First-principles data

LDA gives CoCrCuFe (#216) (remark: doubtful: the cells may be in different spin or electronic states, so their differences needn't come from the stated change) a net magnetic moment of 0.80 μB per atom.